Simulation summary

Lu2O5Se [#36] by r2SCAN → ΔE_f -2.73 eV atom⁻¹
Ru4Li3O9 [#12] by r2SCAN → total magnetic moment per atom 0.19 μB/atom
TiHfO4 [#13] by HSE06 → calculated energy band gap 4.48 eV [measured: TiHfO4 (orthorhombic, Pbcn): optical gap 3.42 eV (nanostructure, nanocrystalline sputtered film, allowed indirect transition, optical transmission)]
Rh3La7 [#186] by r2SCAN → crystal density 7.23 g/cc, energy above the convex hull of competing phases -15 meV per atom, atomisation energy per atom 4.96 eV atom⁻¹, Fermi-level density of states 1.04 per eV per atom
Cu4Fr5O9 [#71] by r2SCAN → crystal density 5.88 g/cc, energy above the convex hull of competing phases 45 meV per atom
Co2NiNaO6 [#12] by r2SCAN+U → total magnetic moment per atom 0.00 μB/atom
Hf2Os4Ir2B [P4/mmm] by r2SCAN → total magnetic moment per atom 0.00 μB/atom
CoTa2 [#140] by r2SCAN → crystal density 15.23 g/cc, energy above the convex hull of competing phases -39 meV per atom, atomisation energy per atom 7.06 eV atom⁻¹, Fermi-level density of states 0.80 per eV per atom
PtBa3C2 [#148] by HSE06 → total magnetic moment per atom 0.04 μB/atom
Ag3F8 [#14] by r2SCAN → ΔE_f -1.22 eV atom⁻¹
RbOsCl6 [F-43m] by r2SCAN+rVV10 → crystal density 3.47 g/cc, energy above the convex hull of competing phases 25 meV per atom, atomisation energy per atom 3.31 eV atom⁻¹
LaSiP3 [#1] by r2SCAN → calculated energy band gap 0.00 eV